Calculated properties

We ran HSE06 on BaZn₂O₃ (space group Cmc2₁, no. 36) and found that its theoretical minimum direct energy gap is 3.59 eV and its theoretical E_g (with SOC) is 3.58 eV. We ran HSEsol on Ag₈In₈SbTe₇S₇At (space group P1, no. 1) and found that its theoretical minimum direct energy gap is 0.88 eV, its ρ is 5.80 g/cm^3 and its formation energy with respect to competing phases is 51 meV/atom. When Li₂MoN₂ (space group P6₃/mmc, no. 194) is calculated with r2SCANh, the theoretical minimum direct energy gap is 2.43 eV, the theoretical E_g (with SOC) is 1.07 eV, the ρ is 5.32 g/cm^3 and the formation energy with respect to competing phases is 16 meV/atom. When La3P2N (space group Pnma) is calculated with HSE06, the theoretical minimum direct energy gap is 0.82 eV, the theoretical E_g (with SOC) is 0.82 eV, the ρ is 5.27 g/cm^3 and the formation energy with respect to competing phases is 77 meV/atom. When Ce₃CmO₈ (space group Pm3̄m, no. 221) is calculated with HSE06, the theoretical minimum direct energy gap is 1.74 eV. When AgIrO₂ (space group R3̄m, no. 166) is calculated with HSE06, the theoretical minimum direct energy gap is 2.00 eV and the theoretical E_g (with SOC) is 1.45 eV. We ran HSE06 on Nd3AsSe3 (space group I4132) (remark: 4f levels left out) and found that its theoretical minimum direct energy gap is 1.01 eV and its theoretical E_g (with SOC) is 0.87 eV. When InAlO3 (space group Pna21) is calculated with HSE06, the theoretical minimum direct energy gap is 4.22 eV, the theoretical E_g (with SOC) is 4.19 eV, the ρ is 5.60 g/cm^3 and the formation energy with respect to competing phases is 71 meV/atom. When BaAlGeN₃ (space group Pmn2₁, no. 31) is calculated with HSE06, the theoretical minimum direct energy gap is 3.55 eV, the theoretical E_g (with SOC) is 3.50 eV, the ρ is 5.68 g/cm^3 and the formation energy with respect to competing phases is 42 meV/atom. We ran HSE06 on Sr₂TiGeO₆ (space group Fm3̄m, no. 225) and found that its theoretical minimum direct energy gap is 4.46 eV, its theoretical E_g (with SOC) is 4.45 eV, its ρ is 5.73 g/cm^3 and its formation energy with respect to competing phases is 32 meV/atom. When La₄N₂S₃ (space group Pnnm, no. 58) is calculated with HSE06, the theoretical minimum direct energy gap is 2.54 eV. When K₂Zn₃H₈ (space group Pc, no. 7) is calculated with HSE06, the theoretical minimum direct energy gap is 5.00 eV.